First-principles data

Tl2HgSe2 in Pbam, (010) surface, 5.7 Å film | HSE06 | electron affinity: 3.39 eV
barite-type KBF4, (100) facet, thickness t = 4.3 Å | vdW-DF3-opt2 | electron affinity: 1.80 eV
Cs2NiBr5 in I4mm, (100) facet, thickness t = 18.8 Å | vdW-DF-C09 | electron affinity: 5.28 eV
Mg5ZnO6 in P-4m2, (110) surface, 4.0 Å film | HLE16 | electron affinity: 3.04 eV